Computed values

Cu3Au3Sb2 in No. 25 by DFT-LDA => D(E) averaged from about 0.2 eV below to about 0.2 eV above EF 0.340 states/eV per atom
MoTaS4 in No. 187, -3.6% biaxial strain in the (0001) plane by DFT-LDA => D(E) averaged from about 0.2 eV below to about 0.2 eV above EF 0.394 states/eV per atom